DFT results

vdW-DF-cx gives MgAl2H8 in P1 a volume per atom of 9.9 Å³ per atom.
r2SCANh gives tetragonal NaLiZnCl₄ in #82 a volume per atom of 24.4 Å³ per atom.
GGA-PBE predicts that tetragonal GdMnO₄ in #88 has a maximum magnetic moment on an individual atom of 6.83 μ_B, a saturation magnetisation μ_0M_s of 0.00 T and a FM stabilisation energy against the most favourable competing order of -11 meV per magnetic atom.
r2SCAN+U+rVV10 gives tetragonal Rb₃FeCl₅ in #97 a calculated band gap of 2.97 eV.
r2SCAN+D4 gives monoclinic AsSeS in #14 a calculated band gap of 1.32 eV.
r²SCAN gives orthorhombic Sr₄FeOS₄ in #36 a mass per unit volume of 3.78 g/cm³, a decomposition energy (negative if stable) of 32 meV/atom and a crystal binding energy relative to isolated atoms of 4.88 eV/atom.
r2SCAN+U+V (U and V by linear response) predicts that orthorhombic Mn₂OCl₂ in #70 (element: Mn) has a highest r2SCAN+U+V on-site magnetic moment of 4.14 μ_B.
r²SCAN gives orthorhombic diiridium trisulfide in #60 (nonmagnetic calculation) a volume per atom of 15.8 Å³ per atom.
r²SCAN gives tetragonal YTiSi in #129 a K_0 of 93 GPa.
r²SCAN gives tetragonal RbMnSb₂ in #129 a volume per atom of 33.1 Å³ per atom.
r²SCAN gives monoclinic Ca₄BiO(BO₃)₃ in #8 a weight fraction released as O₂ in the first step of 2.6 %.
r²SCAN gives tetragonal ZrNi₂Ge₂ in #139 a volume per atom of 14.7 Å³ per atom.